Calculated properties

At the r²SCAN level, ThSeF2 [Pmmn] shows a formation enthalpy of -3.6 eV atom⁻¹.
According to r²SCAN, Al3B3Sb4As2 [P3m1] has an electronic DOS in a window of about ±0.4 eV centered on the Fermi energy of 0.067 states/eV per atom, a shear modulus (VRH average) of 46.47 GPa, a Hill-averaged Young's modulus of 115.6 GPa, a C11 of 132.2 GPa, a C12 of 42.77 GPa and a C13 of 36.17 GPa.